1. (100) PtNiGe2 surface (space group Pmn2_1), 3.6 Å thick layer: WC density of states within about 0.4 eV of the Fermi energy 0.508 states/eV per atom
2. TiMoSi4 (space group P2/c): DFT-r2SCAN density of states within about 0.4 eV of the Fermi energy 0.371 states/eV per atom
3. Hf2Zr3CN4 (space group R-3m), zirconium-site tantalum (site 1 of 2), doped with 16.7% tantalum: DFT-r2SCAN density of states within about 0.4 eV of the Fermi energy 0.290 states/eV per atom
4. HfZrTi2Si8 (space group Cm): DFT-PBE density of states within about 0.4 eV of the Fermi energy 0.281 states/eV per atom
5. ScAu3 (space group P6_3/mmc): LAK density of states within about 0.4 eV of the Fermi energy 0.461 states/eV per atom
6. Pt5Al3 (space group Pbam), aluminum-site zinc (next to 4 Al and 8 Pt), 1 in every 12 substituted: DFT-PBE density of states within about 0.4 eV of the Fermi energy 0.244 states/eV per atom
7. ScZr3N (space group Cmcm): LDA (VWN) (remark: doubtful: the average over energy may be far from the value at the Fermi level itself, and can even change the other way) density of states within about 0.4 eV of the Fermi energy 0.731 states/eV per atom
8. ZnSiSb2 (space group R3m), neutral fluorine interstitial, periodic cell with 28 atoms: DFT-PBE density of states within about 0.4 eV of the Fermi energy 0.209 states/eV per atom
9. ordered Hf0.5Ti0.5W2 (space group F-43m): RPBE+SOC density of states within about 0.4 eV of the Fermi energy 0.519 states/eV per atom
10. Ni3In2S2 (space group R-3m), neutral nickel on the indium site (6-fold site), periodic cell with 28 atoms: DFT-r2SCAN density of states within about 0.4 eV of the Fermi energy 0.487 states/eV per atom, spin polarisation of the electronic states near the Fermi level -9.43 %, total spin moment per cell 0.886 μ_B, max. atomic spin moment m_s 1.271 μ_B
11. Hf2Ta3Nb3C8 (space group Cm): rev-vdW-DF2 density of states within about 0.4 eV of the Fermi energy 0.315 states/eV per atom
12. Cu3NiAl4 (space group Im-3m): DFT-r2SCAN density of states within about 0.4 eV of the Fermi energy 0.205 states/eV per atom
13. TiPdNi2Si4 (space group Pm), silicon-site aluminum (site 3 of 4), doped with 25% aluminum: WC density of states within about 0.4 eV of the Fermi energy 0.603 states/eV per atom
14. delta-molybdenum mononitride (space group P6_3mc), molybdenum-site vanadium (site 2 of 2), 1 in every 16 substituted: DFT-PBEsol density of states within about 0.4 eV of the Fermi energy 0.426 states/eV per atom
15. ScCo2 (space group Fd-3m): SCAN density of states within about 0.4 eV of the Fermi energy 0.823 states/eV per atom, spin polarisation of the electronic states near the Fermi level -43.25 %, max. atomic spin moment m_s 1.425 μ_B
16. TaNbN (space group P31m), neutral tantalum monovacancy, periodic cell with 27 atoms: WC density of states within about 0.4 eV of the Fermi energy 0.390 states/eV per atom